{"compound": "clean TiN(100) vs. amorphous Si3N4 (4.3 NH2/nm², 4.3 NH/nm²)", "system": "initial uptake of tricarbonyl(1,3-cyclohexadiene)ruthenium after the inhibitor bis(dimethylamino)dimethylsilane (100 Pa; a layer with a one-molecule gap in each cell wherever it stays), at 10 Pa precursor", "method": "transition-state theory on r²SCAN+rVV10 (no better than guessing on published processes)", "remark": "this method missed its lab check on sticking probabilities; first steps on ideal surfaces, not a film's selectivity; one patch of a glass that a learned potential made; the slab has a lower form; this approach missed its lab check on selectivity; uptake on TiN(100) is rough", "log10 of the uptake rate on TiN(100) over that on Si3N4 (150 °C)": 14.4, "log10 of the uptake rate on TiN(100) over that on Si3N4 (250 °C)": 11.6}